RuAl thermal ALD (Ru(acac)3/purge/Al(CH$_3$)$_3$/purge/H$_2$/purge) on the Al-terminated (100) surface of RuAl, doses: 10 Pa for 2 s then 100 Pa for 10 s then 100 Pa for 10 s, with 5 s purges, acac: acetylacetonate / a mean-field microkinetic model on rev-vdW-DF2 (worse than guessing on published processes) (remark: this model missed its lab check; the model has no sink for the precursor's carbon, so any that stays limits growth; saturation is unsure, as dense layers rebuild the surface; no growth of RuAl, with solid Al2O3 favoured; that may be false, as this functional puts deposition too far uphill; not yet steady) / net per-cycle Al growth at 300 °C 0.044 atoms/nm² / net per-cycle Ru growth at 300 °C 0.00 atoms/nm²
thermal ALD of NiAl on Al/Ni-terminated NiAl(110) from Ni(EtCp)2, then AlH3(N(CH3)3), doses: 10 Pa for 2 s then 100 Pa for 10 s, with 5 s purges / a mean-field microkinetic model on optB88-vdW//rev-vdW-DF2 (worse than guessing on published processes) (remark: this model missed its lab check; growth from the precursor alone may be false; the model has no sink for the precursor's carbon, so any that stays limits growth; unlimited, CVD-like growth from an endless supply of gas, off the film's composition, with solid C favoured; the amount may depend on the film's assumed reach; the co-reactant alone keeps depositing its own metal; the precursor alone deposits more if its residues can form a compound) / net per-cycle Al growth at 400 °C 1.1e+07 atoms/nm² / net per-cycle Ni growth at 400 °C 47 atoms/nm²
ABC-type thermal ALD process (A = Ti(N(CH3)2)4, B = AlCl3, C = H2) for TiAl on Al-terminated γ-TiAl(110), doses: 10 Pa for 2 s then 100 Pa for 10 s then 100 Pa for 10 s, with 5 s purges / a mean-field microkinetic model on r2SCAN+rVV10//rev-vdW-DF2 (worse than guessing on published processes) (remark: this model missed its lab check; the model has no sink for the precursor's carbon, so any that stays limits growth; saturation is unsure, as dense layers rebuild the surface; the slab's lower magnetic state isn't used; no growth of TiAl, with solid TiC favoured; that may be false, as this functional puts deposition too far uphill; not yet steady) / net per-cycle Al growth at 300 °C -0.044 atoms/nm² / net per-cycle Ti growth at 300 °C -0.044 atoms/nm²
thermal ALD of CuAl2 on Al-terminated θ-CuAl2(001) from Cu(P(CH3)3)Cp, then AlI3, then H2, doses: 10 Pa for 2 s then 100 Pa for 10 s then 100 Pa for 10 s, with 5 s purges / a mean-field microkinetic model on optB88-vdW//rev-vdW-DF2 (worse than guessing on published processes) (remark: this model missed its lab check; the precursor already loosens a ligand as it lands; the model has no sink for the precursor's carbon, so any that stays limits growth; saturation is unsure, as dense layers rebuild the surface; no growth of CuAl2, with solid C favoured; that may be false, as this functional puts deposition too far uphill; not yet steady) / net per-cycle Al growth at 100 °C -0.0095 atoms/nm² / net per-cycle Cu growth at 100 °C 0.13 atoms/nm²
TiI4/AlCl3/H2 thermal ALD of Al3Ti (dosed in that order) on Al-terminated Al3Ti(110), doses: 10 Pa for 2 s then 100 Pa for 10 s then 100 Pa for 10 s, with 5 s purges / a mean-field microkinetic model on r2SCAN+rVV10//rev-vdW-DF2 (worse than guessing on published processes) (remark: this model missed its lab check; saturation is unsure, as dense layers rebuild the surface; etching; that may be false, as this functional puts deposition too far uphill; the amount may depend on the film's assumed reach) / net per-cycle Al growth at 300 °C -11 atoms/nm² / net per-cycle Ti growth at 300 °C -3.7 atoms/nm² / net per-cycle Al growth at 400 °C -11 atoms/nm² / net per-cycle Ti growth at 400 °C -3.8 atoms/nm²
Al$_3$Sc thermal ALD recipe (pulse 1: Sc(Me-amd)3, pulse 2: Al(CH$_3$)$_3$, starting surface: Al/Sc-terminated Al$_3$Sc(111)), doses: 10 Pa for 2 s then 100 Pa for 10 s, with 5 s purges, Me-amd: N,N'-dimethylacetamidinate / a mean-field microkinetic model on rev-vdW-DF2 (worse than guessing on published processes) (remark: this model missed its lab check; the precursor already loosens a ligand as it lands; the model has no sink for the precursor's carbon, so any that stays limits growth; the cycles deposit an excess of the co-reactant's metal, with solid C favoured; the co-reactant alone keeps depositing its own metal) / net per-cycle Al growth at 400 °C 3.4 atoms/nm² / net per-cycle Sc growth at 400 °C 0.00 atoms/nm²
Rh(CH2CHCH2)(CO)2/AlCl3/H2 thermal ALD of RhAl (dosed in that order) on Al/Rh-terminated RhAl(110), doses: 10 Pa for 2 s then 100 Pa for 10 s then 100 Pa for 10 s, with 5 s purges / a mean-field microkinetic model on rev-vdW-DF2 (worse than guessing on published processes) (remark: this model missed its lab check; the model has no sink for the precursor's carbon, so any that stays limits growth; self-limited growth, off the film's composition, with solid C favoured) / net per-cycle Al growth at 100 °C 0.00 atoms/nm² / net per-cycle Rh growth at 100 °C 0.84 atoms/nm²
thermally driven ALD of IrAl by alternating exposure of the mixed aluminum/iridium-terminated IrAl(110) surface to Ir(CH$_2$CHCH$_2$)$_3$ and then Al(CH$_3$CH(CH$_2$)CH$_3$)3, doses: 10 Pa for 2 s then 100 Pa for 10 s, with 5 s purges / a mean-field microkinetic model on RPBE//rev-vdW-DF2 (worse than guessing on published processes) (remark: this model missed its lab check; the model has no sink for the precursor's carbon, so any that stays limits growth; no growth of IrAl; that may be false, as this functional puts deposition too far uphill) / net per-cycle Al growth at 100 °C 0.00 atoms/nm² / net per-cycle Ir growth at 100 °C 0.00 atoms/nm² / net per-cycle Al growth at 200 °C 0.00 atoms/nm² / net per-cycle Ir growth at 200 °C 0.00 atoms/nm² / net per-cycle Al growth at 300 °C 0.00 atoms/nm² / net per-cycle Ir growth at 300 °C 0.00 atoms/nm²
thermal ALD of CoAl on Al/Co-terminated CoAl(110) from CoCp2, then AlH(CH3)2, doses: 10 Pa for 2 s then 100 Pa for 10 s, with 5 s purges / a mean-field microkinetic model on rev-vdW-DF2 (worse than guessing on published processes) (remark: this model missed its lab check; the model has no sink for the precursor's carbon, so any that stays limits growth; no growth of CoAl, with solid C favoured; that may be false, as this functional puts deposition too far uphill) / net per-cycle Al growth at 100 °C 0.00 atoms/nm² / net per-cycle Co growth at 100 °C 0.00 atoms/nm²
thermal ALD of Al3Ta on Al-terminated Al3Ta(110) from Ta(N(CH3)2)5, then Al(CH3)3, then H2, doses: 10 Pa for 2 s then 100 Pa for 10 s then 100 Pa for 10 s, with 5 s purges / a mean-field microkinetic model on r2SCAN+rVV10//rev-vdW-DF2 (worse than guessing on published processes) (remark: this model missed its lab check; the model has no sink for the precursor's carbon, so any that stays limits growth; saturation is unsure, as dense layers rebuild the surface; no growth of Al3Ta, with solid C favoured; that may be false, as this functional puts deposition too far uphill; the co-reactant alone keeps depositing its own metal; not yet steady) / net per-cycle Al growth at 300 °C 0.76 atoms/nm² / net per-cycle Ta growth at 300 °C 0.00 atoms/nm²